Computed values

Calculations on the (100) surface of orthorhombic vanadium molybdenum boride V2MoB4 in Immm, #71 (7.5 Å thick film) with HSE06 yield a work function φ of 4.66 eV.